* BaSnRuO5 in R3m: r²SCAN largest atomic moment 1.39 μB, magnetisation 0.03 T, size of the spin polarisation at Fermi level 66 %
* Ti9Sn2Si2C6 in P-3m1: r²SCAN volume 13.1 Å³/atom
* Mn3Al2B in P4132: r²SCAN net moment 1.29 μB/atom
* CoPt4Be3 in I4/mmm: r²SCAN density 14.92 g/cm³, cohesive energy 5.38 eV/atom, states at Fermi level 0.228 per eV per atom